{"compound": "monoclinic Y3InSe5", "space_group": "#10", "method": "HSE", "computed energy band gap [eV]": 1.2}
{"compound": "rhombohedral CaMgSbCl", "space_group": "#166", "method": "HSE", "computed energy band gap [eV]": 2.1}
{"compound": "hexagonal TaNbN2", "space_group": "#187", "system": "(20-21) facet", "method": "r²SCAN", "surface energy γ [J m⁻²]": 3.0}
{"compound": "tetragonal Cs2PtBr2Cl4", "space_group": "#139", "method": "HSEsol", "cell volume per atom [Å3/atom]": 31}
{"compound": "cubic Co3NiBe4", "space_group": "#229", "method": "r²SCAN", "D_calc [g cm⁻³]": 6.62, "E_compound − E_competing phases [meV per atom]": 7, "cohesive energy of the solid [eV per atom]": 4.51, "DOS(E_F) [per eV per atom]": 0.62}
{"compound": "orthorhombic Nb6CoGa3", "space_group": "#38", "system": "(113) facet", "method": "r²SCAN", "surface energy γ [J m⁻²]": 2.3}
{"compound": "CuHgCdTe3", "space_group": "C2/m", "system": "(11-8) surface", "method": "r2SCAN+rVV10", "surface energy γ [J m⁻²]": 0.2}
{"compound": "Cu2V2Mo7S18", "space_group": "C2/m", "method": "r²SCAN", "D_calc [g cm⁻³]": 4.73, "E_compound − E_competing phases [meV per atom]": 35, "cohesive energy of the solid [eV per atom]": 4.71}
{"compound": "RuO2", "space_group": "P42/mnm", "method": "r²SCAN", "maximum local magnetic moment [μB]": 0.75, "magnetic polarization J [T]": 0.00, "Fermi-level spin polarization magnitude [%]": 0.00, "min(E_non-FM) − E_FM [meV per magnetic atom]": -30}
{"compound": "orthorhombic BiIn2O3F3", "space_group": "#62", "method": "r2SCAN+rVV10", "G [GPa]": 39, "Young's modulus E [GPa]": 104}
{"compound": "orthorhombic Pt2Ge3", "space_group": "#62", "method": "r²SCAN", "mean E_vac for a set of vacancies [eV]": 1.51}
{"compound": "triclinic Na2Ti2SbO3(PO4)3", "space_group": "#2", "method": "r²SCAN", "E_form [eV per atom]": -2.5}
{"compound": "trigonal Cd3(OH)2Cl4", "space_group": "#156", "method": "HSE06+D3", "computed smallest direct gap [eV]": 2.85, "D_calc [g cm⁻³]": 4.45}
{"compound": "perovskite DyGaO3", "system": "(100) facet", "method": "r²SCAN", "surface energy γ [J m⁻²]": 1.5}
{"compound": "triclinic Be2GeSi7O18", "space_group": "#1", "method": "derived from a search for surface states (r2SCAN)", "fraction of the bulk semilocal band gap retained at the surface [%]": 89}
{"compound": "tetragonal Tl2TeO6", "space_group": "#136", "method": "GGA-PBEsol", "E_form [eV per atom]": -0.8}
{"compound": "monoclinic BiScO4", "space_group": "#13", "method": "HSE", "computed smallest direct gap [eV]": 2.61}
{"compound": "rhombohedral Li14Ir5B10C10", "space_group": "#166", "system": "(0001) facet", "method": "r2SCAN+D4", "vacuum work function [eV]": 6.3}
{"compound": "Co2Ni", "space_group": "P-3m1", "method": "r²SCAN", "K_0 [GPa]": 225}
{"compound": "monoclinic SrBiNiTaO6", "space_group": "#7", "method": "HSE", "computed smallest direct gap [eV]": 4.41, "D_calc [g cm⁻³]": 8.22}
{"compound": "hexagonal In2V3Cl8", "space_group": "#194", "method": "r2SCAN+rVV10", "D_calc [g cm⁻³]": 3.32, "cohesive energy of the solid [eV per atom]": 3.84}
{"compound": "rhombohedral Y2Zr3N4", "space_group": "#166", "method": "r²SCAN", "cell volume per atom [Å3/atom]": 15}
{"compound": "cubic Li12CH16", "space_group": "#217", "method": "r²SCAN", "G [GPa]": 18, "Young's modulus E [GPa]": 42}
{"compound": "monoclinic Ta5Ag", "space_group": "#12", "method": "r²SCAN", "cell volume per atom [Å3/atom]": 18}